Simulation summary

HSE06 predicts that an O atom (bonded to 3 Ga at 1.89 to 1.93 Å; 3.0 Å from the defect's centre; 1.4 Å into the β-Ga2O3 from the interface) at interstitial H (charge -1; 1.1 Å into the β-Ga2O3 from the interface) in a stack of amorphous SiO₂ on (2̄01) β-Ga₂O₃ (remark: one small model of the interface; includes a wider rearrangement of the stack; a lower structure may be missing) has an IAO atomic charge of oxygen in the electronic ground state of -0.78 e.
HSE06 predicts that an O atom (bonded to 3 Si at 1.74 to 1.81 Å; 4.7 Å from the defect's centre; 5.6 Å into the amorphous SiO2 from the interface at the C face (000-1) of 4H-SiC) at an O vacancy (charge +2; 2.5 Å into the amorphous SiO2 from the interface at the C face (000-1) of 4H-SiC) in a stack of 4H-SiC/SiO₂ heterostructure formed on the polar faces (remark: one small model of the interface; atoms move off their sites) has an IAO atomic charge of oxygen in the electronic ground state of -0.85 e.
HSE06 predicts that an O atom (bonded to 3 Al at 1.73 to 1.88 Å; 1.8 Å from the defect's centre; 4.8 Å into the amorphous Al2O3 from the interface) at an O vacancy (charge +2; 4.2 Å into the amorphous Al2O3 from the interface) in a stack of ZrO₂ on Al₂O₃ (both amorphous) (remark: one small model of the interface; includes a wider rearrangement of the stack) has an IAO atomic charge of oxygen in the electronic ground state of -0.90 e.